Calculated properties

clean W(110) vs. amorphous SiO$_{2}$ with 4.1 OH/nm², initial uptake of methoxo(methyl)bis(methylcyclopentadienyl)hafnium after the inhibitor acetic acid (100 Pa; a layer with a one-molecule gap in each cell wherever it stays), p$_{precursor}$ = 10 Pa
functional: transition-state theory on r2SCAN+rVV10 (no better than guessing on published processes)
remark: this method missed its lab check on sticking probabilities; first steps on ideal surfaces, not a film's selectivity; one patch of a glass that a learned potential made; the reference surface relaxed to a lower form; the slab has a lower form; this approach missed its lab check on selectivity; uptake on W(110) is rough
base-10 logarithm of the uptake rate on W(110) relative to SiO$_{2}$ at 150 °C: -21.8
base-10 logarithm of the uptake rate on W(110) relative to SiO$_{2}$ at 250 °C: -18.1